DFT results

Q: What does r2SCAN+rVV10 give for a 3-atom titanium cluster supported on hydroxylated α-Al<sub>2</sub>O<sub>3</sub>(0001) bearing 15.3 bridging OH per square nanometre (lowest-energy structure found, surface reactions included) (remark: this method missed its lab check; includes the adatoms' reaction with the surface's H; it reacts with the surface, and a lower structure may well be missing)?
A: The cluster binding energy per atom vs. separated adatoms on the surface (positive = bound) is -0.94 eV.